Computed values

## Ga$_{2}$InP$_{3}$ (space group No. 21)
AM05 results
remark: doubtful: it includes the strain energy of another functional's geometry
heat of formation: -0.33 eV/atom

## Nb$_{2}$PdS$_{4}$Se$_{2}$ (space group No. 12)
rVV10 results
heat of formation: -0.86 eV/atom

## La$_{2}$CdN$_{2}$ (space group No. 139)
PBEsol results
heat of formation: -1.00 eV/atom

## Al$_{5}$GaP$_{3}$As$_{3}$ (space group No. 156)
WC results
remark: doubtful: it includes the strain energy of another functional's geometry
heat of formation: -0.48 eV/atom

## SnMg$_{2}$GeAs$_{4}$ (space group No. 82)
TM results
heat of formation: -0.27 eV/atom

## GaSiS (space group No. 166)
r2SCAN+rVV10 results
heat of formation: -0.52 eV/atom

## GaHf$_{4}$C$_{2}$Se (space group No. 187)
PET-OMAD-S (machine-learned potential) results
heat of formation: -1.03 eV/atom

## AcScTeO6 (space group P312)
r2SCAN+D3(BJ) results
heat of formation: -2.77 eV/atom

## ordered In<sub>0.5</sub>Ga<sub>0.5</sub>Al<sub>2</sub>PBi<sub>2</sub> (space group Cm, monoclinic)
optB86b-vdW results
remark: doubtful: it includes the strain energy of another functional's geometry
heat of formation: -0.06 eV/atom

## AuCuCs$_{2}$Cl$_{6}$ (space group No. 139)
MACE-MPA-0 (machine-learned potential) results
heat of formation: -1.24 eV/atom

## Ca$_{3}$SrBa$_{2}$As$_{6}$ (space group No. 155)
SCAN results
heat of formation: -1.25 eV/atom

## Cu$_{2}$YMg (space group No. 225)
PBEsol results
heat of formation: -0.18 eV/atom

## ScHfRuPt (space group F-43m)
r2SCAN results
heat of formation: -0.96 eV/atom

## Zn$_{3}$MnSe$_{4}$ (space group No. 215)
revTPSS results
remark: doubtful: it includes the strain energy of another functional's geometry
heat of formation: -0.53 eV/atom

## Zn$_{3}$HgMg$_{2}$Se$_{6}$ (space group No. 156)
r2SCAN-L results
remark: doubtful: it includes the strain energy of another functional's geometry
heat of formation: -0.86 eV/atom

## β-cadmium diphosphide
r2SCAN-L results
heat of formation: -0.18 eV/atom